First-principles data

Formula  Symmetry  Method  Remark  Formation energy referenced to the I-4m2 phases of TiCoNiZn and ZrCoNiZn [meV/atom]
orthorhombic ordered Zr0.25Ti0.75CoNiZn  I222, #23  GGA-PBEsol  doubtful: the cell and its end members may not have kept one structure  7.106